DFT results

With B1WC, we obtain for ZnMgSe2 in P3m1 (uniaxial ε_[0001] = -3%, ε_⊥ = 0) a theoretical minimum direct band gap of 2.625 eV.